Calculated properties

compound & space group & method & remark & excess enthalpy over a mechanical mixture of Pm GaAlP₂ and Pm GaInP₂ [meV per atom] \\
\hline
Al₃Ga₄InP₈ & Pm, monoclinic & HSE06 & doubtful: it includes the strain energy of another functional's geometry & 3.146 \\